compound & space group & system & functional & remark & equilibrium activation energy of diffusion by Ni vacancies, from its most stable site (Ni-rich) [eV] & equilibrium activation energy of diffusion by Al vacancies, from its most stable site (Ni-rich) [eV] & equilibrium activation energy of diffusion by Ni vacancies, from its most stable site (Al-rich) [eV] & equilibrium activation energy of diffusion by Al vacancies, from its most stable site (Al-rich) [eV] \\
\hline
Ni2Al3 & P-3m1 & dissolved Ge, rich limits set by the pure elements or spontaneous vacancies, ignoring other compounds & optB86b-vdW on r²SCAN geometries & the same calculation in r2SCAN missed its lab check; this route is in doubt & 7.01 & 2.46 & 2.89 & 3.49 \\